At the r2SCAN level, Pb3Nb on amorphous Al2O3 (remark: a learned potential made the glass) shows an electrode work function (WF) after interface cleavage of 3.855 eV and an unrelaxed work of separation of 0.277 J/m2.

At the r2SCAN level, crystalline Hf3TaN4 on amorphous HfSiO4, with 4.5 O/nm² at the interface (remark: a learned potential made the glass) shows an electrode work function (WF) after interface cleavage of 4.956 eV.

According to r2SCAN, Pt3Be on amorphous Al2O3 (remark: a learned potential made the glass) has an electrode work function (WF) after interface cleavage of 5.078 eV and an unrelaxed work of separation of 1.617 J/m2.

At the r2SCAN level, Nb3Mg on amorphous HfO2 (remark: a learned potential made the glass) shows an electrode work function (WF) after interface cleavage of 3.458 eV and an unrelaxed work of separation of 2.262 J/m2.

According to r2SCAN, Cu3Ti on amorphous Al2O3 (remark: a learned potential made the glass) has an electrode work function (WF) after interface cleavage of 3.837 eV and an unrelaxed work of separation of 1.979 J/m2.

At the r2SCAN level, crystalline NbScC2 on amorphous Al2O3, with 4.5 O/nm² at the interface (remark: a learned potential made the glass) shows an electrode work function (WF) after interface cleavage of 4.765 eV.

At the r2SCAN level, largely disordered Ca3Pb on amorphous ZrO2 with 2 O/nm² between them (remark: a learned potential made the glass) shows an electrode work function (WF) after interface cleavage of 3.157 eV and an unrelaxed work of separation of 3.938 J/m2.

At the r2SCAN level, crystalline Re3Ir on amorphous HfO2 (remark: a learned potential made the glass) shows an electrode work function (WF) after interface cleavage of 5.179 eV and an unrelaxed work of separation of 2.011 J/m2.

At the r2SCAN level, crystalline MoAlC2 on amorphous ZrO2, with 7 O/nm² at the interface (remark: a learned potential made the glass) shows an electrode work function (WF) after interface cleavage of 5.316 eV.

At the r2SCAN level, crystalline Ru on amorphous HfSiO4, with 4.5 O/nm² at the interface (remark: a learned potential made the glass) shows an electrode work function (WF) after interface cleavage of 5.630 eV and an unrelaxed work of separation of 1.062 J/m2.

According to r2SCAN, Lu3Cd on amorphous ZrO2 (remark: a learned potential made the glass) has an electrode work function (WF) after interface cleavage of 3.152 eV and an unrelaxed work of separation of 4.891 J/m2.

According to r2SCAN, largely disordered Ta3Be on amorphous HfO2, with 2 O/nm² at the interface (remark: a learned potential made the glass) has an electrode work function (WF) after interface cleavage of 4.290 eV and an unrelaxed work of separation of 3.371 J/m2.